Simulation summary

r²SCAN+rVV10 and r²SCAN run on SnHg2Se4 (space group I-4) finished: max. thickness-shear k² = 5.2 %, largest effective transverse piezoelectric coefficient of a clamped film = 0.43 C m⁻², maximum energy harvesting figure of merit = 1.1 GPa
r²SCAN+U and HSE06 run on ScNi2BiO6 (space group R3) finished: max. thickness-shear k² = 1.3 %, largest effective transverse piezoelectric coefficient of a clamped film = 0.61 C m⁻², maximum energy harvesting figure of merit = 3.2 GPa
r2SCAN meta-GGA run on GaY3S6 (space group Cmc2_1) finished: max. thickness-shear k² = 0.3 %, largest effective transverse piezoelectric coefficient of a clamped film = 0.23 C m⁻², maximum energy harvesting figure of merit = 0.5 GPa
r2SCAN meta-GGA run on Ca3Sn2O7 (space group Cmc21) finished: max. thickness-shear k² = 0.9 %, largest effective transverse piezoelectric coefficient of a clamped film = 0.43 C m⁻², maximum energy harvesting figure of merit = 1.5 GPa
r²SCAN and HSE06 run on CuGd3GeS7 (space group P6_3) finished: max. thickness-shear k² = 21.0 %, largest effective transverse piezoelectric coefficient of a clamped film = 1.57 C m⁻², maximum energy harvesting figure of merit = 12.9 GPa
r²SCAN+rVV10 and r²SCAN run on ZnKAs (space group P-6m2) finished: max. thickness-shear k² = 0.3 %, largest effective transverse piezoelectric coefficient of a clamped film = 0.15 C m⁻², maximum energy harvesting figure of merit = 0.19 GPa
r2SCAN meta-GGA run on silver metagermanate (space group P2_12_12_1) finished: max. thickness-shear k² = 0.8 %, largest effective transverse piezoelectric coefficient of a clamped film = 0.24 C m⁻², maximum energy harvesting figure of merit = 0.7 GPa
r²SCAN+U and HSE06 run on åkermanite-type CoSr2Si2O7 finished: max. thickness-shear k² = 0.1 %, largest effective transverse piezoelectric coefficient of a clamped film = 0.10 C m⁻², maximum energy harvesting figure of merit = 0.16 GPa